DFT results

Within r2SCAN+rVV10, RbAgAuCl6 (P1) is found to have a sizes of spin moments (with spin-orbit coupling, Ag) of 0.35 μB. Ag2PuO4 (Cmmm) was studied in r2SCAN+U, where its sizes of spin moments (with spin-orbit coupling, Pu) equals 1.52 μB and its net spin moment (with spin-orbit coupling) equals 1.85 μB per formula unit. Within r2SCAN+rVV10, Ba3CdU2S9 (P-3m1) is found to have a sizes of spin moments (with spin-orbit coupling, U) of 1.05 μB. Within DFT-r2SCAN, VAgAu4 (Pmmm) is found to have a sizes of spin moments (with spin-orbit coupling, V) of 2.31 μB. Within r2SCAN+rVV10, Sr2YNpS6 (P2_1/c) is found to have a sizes of spin moments (with spin-orbit coupling, Np) of 2.13 μB. Within r2SCAN+rVV10, RbPb2NpBr8 (P2/m) is found to have a sizes of spin moments (with spin-orbit coupling, Np) of 3.62 μB and a net spin moment (with spin-orbit coupling) of 3.88 μB per formula unit. CePt2Al2 (P4/nmm) was studied in DFT-r2SCAN, where its sizes of spin moments (with spin-orbit coupling, Ce) equals 0.90 μB. EuAuAs (P6_3/mmc) was studied in DFT-r2SCAN, where its sizes of spin moments (with spin-orbit coupling, Eu) equals 6.82 μB and its net spin moment (with spin-orbit coupling) equals 6.94 μB per formula unit.